tetragonal Rh3RuCa2Si4 [P-4m2, No. 115] was studied in r2SCAN, where its a-axis length equals 4.103 Å and its c lattice constant equals 9.917 Å. monoclinic K6H4ClF [C2/m, No. 12] was studied in HISS, where its arithmetic mean of the Voigt and Reuss shear moduli equals 11.27 GPa, its Young's modulus E in the Hill approximation equals 27.58 GPa, its highest phonon frequency at q = 0 for the cell used in the calculation equals 785.6 1/cm, its ΔE_mix vs. P-3m1 K3H2F and P-3m1 K3H2Cl equals 14.00 meV per atom, its VRH Poisson's ratio equals 0.224 and its speed of sound (longitudinal, polycrystalline) equals 4.284 km s⁻¹. Within SCAN, tetragonal Ag6GeSO8 [I41/amd, No. 141] (remark: doubtful: it includes the strain energy of another functional's geometry) is found to have a formation energy from the elements of -0.89 eV per atom. monoclinic CoAuS2(0 1 0) surface [P2/c, No. 13] (9.9 Å film) was studied in r2SCAN, where its mean nearest-neighbour (NN) spacing equals 2.224 Å, its film thickness (nucleus to nucleus) equals 8.337 Å and its min. internuclear distance equals 2.118 Å. monoclinic AgLa2P2O(1 1 0) surface [C2/m, No. 12] (12.1 Å film) was studied in PBEsol, where its EA equals 2.48 eV. Within PBEsol, Nb-site Co in tetragonal perovskite NbKO3 (16.7% Co) is found to have a calculated largest eigenvalue gap in the neighborhood of the Fermi level of 0.496 eV and a calculated electronic gap between occupied and empty levels of 0.000 eV. Within r2SCAN, a neutral Au-on-Cs antisite defect in monoclinic Au2K3CsSb2 [Pm, No. 6] (32-atom cell) is found to have an average outward displacement of the defect's nearest neighbors of -0.234 Å and a max. displacement of host atoms of 1.422 Å. Ti substituting for Y in SrYF5 [C2/c] (1 in 4) was studied in HSE12s (remark: doubtful), where its calculated largest eigenvalue gap in the neighborhood of the Fermi level equals 4.914 eV. Within vdW-DF2, monoclinic V2OH2F2 [C2/c, No. 15] is found to have a largest single-site spin moment (m_max) of 1.903 μB. orthorhombic Al2RhLa [Cmcm, No. 63] was studied in MACE-MPA-0 (machine-learned potential), where its average volume per atom equals 20.7 Å^3/atom. A neutral Cu-on-Sn antisite defect in hexagonal SnCuBa [P-6m2, No. 187] (24-atom cell) was studied in BEEF-vdW, where its DOS near EF (about ±0.4 eV) equals 0.612 states/eV per atom. Within PBEsol, the neutral C interstitial in tetragonal ZnRh2Hf [P4/mmm, No. 123] (32-atom cell, from the pure elements) is found to have a formation energy of 3.23 eV.